At the HSEsol level, an isolated sheet of boron nitride (P-6m2, No. 187) (1 monolayer) shows a conduction band minimum below the vacuum level of 0.92 eV. Experiment gives BN (cubic, F-43m) an electron affinity of -0.3 eV.